Computed values

Calculations on YCuIn [P-62m] with r²SCAN+rVV10 yield an elongation of the equilibrium morphology of 1, an equilibrium morphology flatness of 1.09, a proportion of the equilibrium particle surface occupied by the dominant facet type of 51 %, an area-weighted mean surface energy from the Wulff construction of 1.46 J/m2, a formation energy of a 5-nanometer particle of -0.274 eV/atom and a Wulff shape sphericity Ψ of 0.96.

Calculations on caesium ruthenate [Pnma] with r²SCAN yield an elongation of the equilibrium morphology of 1.045, an equilibrium morphology flatness of 1.1, an area-weighted mean surface energy from the Wulff construction of 0.23 J/m2 and a formation energy of a 5-nanometer particle of -1.459 eV/atom.

Calculations on Ti3InN2 [P63/mmc] with r²SCAN yield an elongation of the equilibrium morphology of 1.21, an equilibrium morphology flatness of 1, a proportion of the equilibrium particle surface occupied by the dominant facet type of 40 %, an area-weighted mean surface energy from the Wulff construction of 1.72 J/m2, a formation energy of a 5-nanometer particle of -1.276 eV/atom and a Wulff shape sphericity Ψ of 0.93.

Calculations on BeZnGe2N4 [I-4] with r²SCAN yield an elongation of the equilibrium morphology of 1.05, an equilibrium morphology flatness of 1, a proportion of the equilibrium particle surface occupied by the dominant facet type of 62 %, an area-weighted mean surface energy from the Wulff construction of 2.14 J/m2, a formation energy of a 5-nanometer particle of -0.333 eV/atom and a Wulff shape sphericity Ψ of 0.916.